First-principles data

Compound; System; Theory; Remark; Result
β-silicon nitride; point defect H_i, charge state -1; PBEsol; its small supercell probably lowers the symmetry; "separation between hydrogen and its 4th closest neighboring nitrogen atom 2.12 Å; spring constant along the line from hydrogen to the 4th closest nitrogen atom 3.5 eV/Å²; separation between hydrogen and its 5th closest neighboring nitrogen atom 2.13 Å; spring constant along the line from hydrogen to the 5th closest nitrogen atom 4.4 eV/Å²; 3rd shortest H–Si interatomic distance 2.25 Å; H–Si stretching force constant for the 3rd nearest Si atom -0.3 eV/Å²"
aluminum nitride; point defect H_N, q = -2, off-site relaxation to a geometry resembling H_i + neighboring vacancy; r2SCAN; its structure depends on the supercell's size; "shortest H–N distance among the neighbors of H and of its initial site 2.33 Å; radial force constant for the shortest H–N contact (counting N atoms neighbouring H or its unrelaxed site) 2.9 eV/Å²; H–N distance for the 2nd nearest N atom among the neighbors of H and of its initial site 2.34 Å; H–N bond-stretching force constant k (2nd closest N among the neighbours of H and of its original site) 2.2 eV/Å²; H–Al distance (4th nearest Al among the neighbors of H and of its original site) 2.41 Å; H–Al stretching force constant for the 4th nearest Al among the neighbors of H and of its initial site -1.1 eV/Å²"